Simulation summary

Task: estimate the LAK on r²SCAN geometries result for a Zn atom (bonded to 4 O; 3.96 Å from the defect) at interstitial H (charge -1; as H on metal; nearest metals Zn at 1.6 Å, Zn at 1.7 Å, Zn at 2.5 Å, Zn at 3.0 Å and Ga at 3.0 Å) in amorphous gallium zinc oxide with an atomic Ga:Zn ratio of 1:5 (remark: such values missed their lab check; a learned potential made the glass; usually not the lowest form at this charge; includes a lasting rearrangement of the glass).
Answer: ⁶⁷Zn quadrupole coupling constant (C_Q) 37.6 MHz